Simulation summary

Within HSE06 hybrid DFT, As on Sn's site in rutile SnO2 (P42/mnm) (charge +1) is found to have a d_As–O (4 nearest O) of 1.87 Å, a radial force constant k$_r$ between As and each of its 4 nearest O neighbours of 4.9 eV/Å², an interatomic distance r between As and its 5th–6th closest O atoms of 1.89 Å and an As–O stretching force constant for the 5th to 6th nearest O atoms of 3.3 eV/Å².